Computed values

In<sub>2</sub>Al<sub>2</sub>BAs<sub>5</sub> (space group Cm, No. 8) by PET-MAD-S 1.6+D3(BJ) (machine-learned potential) -> compression modulus 70 GPa
CsZnBr3 (space group P63/mmc) by RPBE -> compression modulus 15 GPa
NiAgIn (space group P3m1, No. 156) by GGA-PBEsol -> compression modulus 128 GPa
Sr<sub>5</sub>CaSnGeO<sub>2</sub> (space group Amm2, No. 38) by GGA-PBEsol -> compression modulus 51 GPa
SnSi<sub>3</sub>Ge<sub>4</sub> (space group P-43m, No. 215) by GFN1-xTB (tight binding) -> compression modulus 75 GPa
Y3TiO6 (space group R3) by SevenNet-l3i5 (machine-learned potential) -> compression modulus 138 GPa
Ni2GeSi (space group Pmc21) by GGA-PBE -> compression modulus 149 GPa
Zn<sub>3</sub>CdSn<sub>2</sub>O<sub>8</sub> (space group Pm, No. 6) by MACE-MPA-0 (machine-learned potential) -> compression modulus 132 GPa
SnSi6C7 (space group R3m) by GFN1-xTB (tight binding) -> compression modulus 201 GPa
Bi2TaSbO8 (space group Immm) by GGA-PBE -> compression modulus 146 GPa
zinc-blende SnSi by WC -> compression modulus 59 GPa
cubic BaZrO3 (space group Pm-3m) by optB88-vdW -> compression modulus 157 GPa
WGeSi (space group C2/m) by PET-OMAD-S (machine-learned potential) -> compression modulus 199 GPa
Li<sub>4</sub>SiO<sub>4</sub> (space group Cmcm, No. 63) by rigid-ion Morse (force field) -> compression modulus 120 GPa
AlGaTeSe (space group P3m1, No. 156) by PBE+D3(BJ) -> compression modulus 29 GPa
Sb<sub>2</sub>SSeI<sub>2</sub> (space group P2<sub>1</sub>/m, No. 11) by PBE+D3(BJ) -> compression modulus 22 GPa